Calculated properties

| formula | symmetry | system | theory | remark | isotropic HFCC of ²⁹Si [MHz] | silicon-29 dipolar hyperfine coupling constant (A∥ − A_iso)/2 [MHz] |
|---|---|---|---|---|---|---|
| diamond cubic Si | Fd-3m | vacancy of Si next to interstitial H, charge 0, spin 1/2, about Cs symmetry, nucleus: Si with 4 Si at 2.34 to 2.38 Å, 5.95 Å from the atom with the most spin, mean of 2 alike | hybrid DFT (HSE06) | the isotropic part lacks core polarization | -15.3 | -2.98 |